Simulation summary

At the B3LYP level, Zn3CdS4 in P-43m (remark: doubtful: it includes the strain energy of another functional's geometry) shows an energy relative to the composition-weighted average of CdS and ZnS in their F-43m forms of 16.18 meV per atom.